Computed values

r2SCAN gives a Pt3AgGa2(110) slab (P4/mmm) (4.0 Å film) an average DOS within approximately ±0.2 eV of the Fermi level of 0.300 states/eV per atom.

LDA gives substitutional O on the N site (site 4 of 5) in Hf8CN5 (P1) (1 in 10) (remark: doubtful: it includes the strain energy of another functional's geometry) a substitutional energy of -1.2 eV.

PET-OMAD-S (machine-learned potential) predicts that Zn substituting for Nb in NbIr3 (Pm-3m) (1 in 8) has a substitutional energy of 1.9 eV.

BLYP predicts that a (100)-oriented film of Fe7Ni3 (about 13 Å thick ({110} on the underlying cubic axes), with Ru for the outermost Fe) has an average DOS within approximately ±0.2 eV of the Fermi level of 1.271 states/eV per atom, a spin polarization P close to the Fermi level of -12.28 % and a maximum local spin moment of 2.436 μB.

PBEsol+DMFT predicts that the (110) surface of Co3PdNi2 (P4/mmm) (5.3 Å film) has a largest long-lived d-shell local moment in the paramagnetic state of 1.825 μB and an instantaneous d-shell moment (maximum over sites) of 1.946 μB.

PBEsol predicts that ordered BaMo0.5W0.5O3 (Fm-3m) has an average DOS within approximately ±0.4 eV of the Fermi level of 0.349 states/eV per atom, a spin polarization P close to the Fermi level of 5.49 % and a maximum local spin moment of 0.327 μB.

LDA predicts that the (100) surface of Sc3Pt2Al (Immm) (5.3 Å film) has an electron work function of 3.8 eV.

r2SCAN+rVV10+SOC gives substitutional Lu on the Ti site in TiCr2 (Fd-3m) (1 in 8) a substitutional energy of 1.6 eV.

PBEsol gives a 2D slab of VSe5 an electron work function of 4.6 eV.

PBEsol predicts that a (110)-oriented film of WCu4Al3 (about 8 Å thick, with Pt for the outermost Al) has an average DOS within approximately ±0.2 eV of the Fermi level of 0.476 states/eV per atom.

rVV10 gives a 2D slab of TaSnS4 (C2/m) (3 layers) a cleaving energy of 0.4 J/m^2.

BEEF-vdW gives Al2Si2SO5 (Cm) (remark: doubtful) an electron effective mass of 1.17 mₑ.

HSE06 predicts that Nb substituting for Ta in C15 TaV2 (Fd-3m) (1 in 8) has an average DOS within approximately ±0.4 eV of the Fermi level of 1.086 states/eV per atom.

PBEsol predicts that substitutional Sn on the Ga site (site 2 of 3) in Y2PdAu3Ga4 (C222) (1 in 12) has an average DOS within approximately ±0.4 eV of the Fermi level of 0.483 states/eV per atom.

r2SCAN gives a Ni5Ge(110) slab (Cmme) (6.0 Å film) a surface energy γ of 1.8 J/m^2.

PBEsol gives TaW (P-1) an E_form of -0.1 eV atom⁻¹.